DFT results

With HSE06//r²SCAN+rVV10, we obtain for Cl-passivated Si0.5Ge0.5(100)-2×1 (1 Cl/dimer atom) at an added O coverage of 6.5 atoms nm⁻² (surface unit cell of 1.23 nm²) (remark: a rebuilt layer, which a real surface needn't reach; one random arrangement of the alloy; r2SCAN+rVV10 missed its lab check on level shifts) a VBM of the upper half of the slab vs. vacuum of -6.38 eV and a lowest unoccupied state in the upper half of the slab, referenced to the vacuum level of -4.51 eV.

Calculations on a rearranged form of α-cristobalite SiO2(101) with NH2, after replacing 4.9 NH2 per nm² by Cl (surface unit cell of 1.63 nm²) with HSE06//r²SCAN+rVV10 (remark: the surface is metastable, as it has a lower form) yield a VBM of the upper half of the slab vs. vacuum of -9.26 eV and a lowest unoccupied state in the upper half of the slab, referenced to the vacuum level of -1.52 eV.

Calculations on amorphous HfO2 with 6.7 × 10¹⁴ OH cm⁻² originally, after conversion of 3.3 × 10¹⁴ cm⁻² of them to F (surface unit cell of 1.20 nm²) with r²SCAN+rVV10 (remark: a rebuilt layer, which a real surface needn't reach; one patch of a glass that a learned potential made) yield a VBM of the upper half of the slab vs. vacuum of -6.86 eV and a lowest unoccupied state in the upper half of the slab, referenced to the vacuum level of -2.36 eV.

With HSE06//r²SCAN+rVV10, we obtain for the hydroxylated anatase TiO2(001) surface bearing 4.7 terminal OH/nm², after 1.6 OH/nm² were substituted by Cl (surface unit cell of 1.28 nm²) a VBM of the upper half of the slab vs. vacuum of -9.16 eV and a lowest unoccupied state in the upper half of the slab, referenced to the vacuum level of -5.26 eV.

With HSE06//r²SCAN+rVV10, we obtain for initially bare bixbyite Y2O3(111), after adsorbing 9.3 HCl per nm² (1.94 nm² cell) (remark: a rebuilt layer, which a real surface needn't reach) a VBM of the upper half of the slab vs. vacuum of -8.37 eV and a lowest unoccupied state in the upper half of the slab, referenced to the vacuum level of -2.83 eV.

Calculations on GaN(0001) with 75% of the surface Ga atoms terminated by OH and 25% by H2O, after adsorption of 5.7 HF/nm² (surface unit cell of 1.05 nm²) with r²SCAN+rVV10 (remark: a rebuilt layer, which a real surface needn't reach; the polar slab has an unscreened field; the starting surface has a lower form) yield a VBM of the upper half of the slab vs. vacuum of -7.06 eV and a lowest unoccupied state in the upper half of the slab, referenced to the vacuum level of -3.50 eV.

With HSE06//r²SCAN+rVV10, we obtain for hydroxylated α-Al2O3(0001) (15.3 nm⁻² bridging OH) with 5.1 nm⁻² of the OH exchanged for F (surface unit cell of 1.37 nm²) a VBM of the upper half of the slab vs. vacuum of -7.70 eV and a lowest unoccupied state in the upper half of the slab, referenced to the vacuum level of -0.60 eV.

With r²SCAN+rVV10, we obtain for hydroxylated rutile SnO2(110), with 4.7 terminal OH and 4.7 bridging OH per nm², after adsorbing 0.8 HCl per nm² (surface unit cell of 1.29 nm²) (remark: sensitive to the slab's thickness) a VBM of the upper half of the slab vs. vacuum of -7.47 eV and a lowest unoccupied state in the upper half of the slab, referenced to the vacuum level of -5.24 eV.

With HSE06//r²SCAN+rVV10, we obtain for the previously adsorbate-free (10-10) face of AlN loaded with 2.2 HBr per square nanometer (surface unit cell of 0.93 nm²) a VBM of the upper half of the slab vs. vacuum of -7.32 eV and a lowest unoccupied state in the upper half of the slab, referenced to the vacuum level of -2.87 eV.

Calculations on initially clean MgO(100) with 11.4 nm⁻² of O replaced, each by 2 F (surface unit cell of 1.41 nm²) with HSE06//r²SCAN+rVV10 (remark: a rebuilt layer, which a real surface needn't reach; the slab may be too thin) yield a VBM of the upper half of the slab vs. vacuum of -7.83 eV and a lowest unoccupied state in the upper half of the slab, referenced to the vacuum level of -1.26 eV.

Calculations on hydroxylated wurtzite ZnO(0001), with 5.6 bridging OH per nm², after replacing 0.9 OH per nm² by Br (1.08 nm² cell) with HSE06//r²SCAN+rVV10 (remark: a rebuilt layer, which a real surface needn't reach; the polar slab has an unscreened field) yield a VBM of the upper half of the slab vs. vacuum of -5.85 eV and a lowest unoccupied state in the upper half of the slab, referenced to the vacuum level of -2.95 eV.

Calculations on hydroxylated monoclinic ZrO2 (-111) slab, 4.5 bridging OH per nm², 1.5 OH per nm² replaced by F (surface unit cell of 1.33 nm²) with r²SCAN+rVV10 yield a VBM of the upper half of the slab vs. vacuum of -6.67 eV and a lowest unoccupied state in the upper half of the slab, referenced to the vacuum level of -2.27 eV.